Crystal	Case	Method	Shortest bond from adsorbate Hf to surface Co [Å]
HfI4(ads) on clean Co(0001)	coverage 1.19 per nm², intact	vdW-DF2	2.35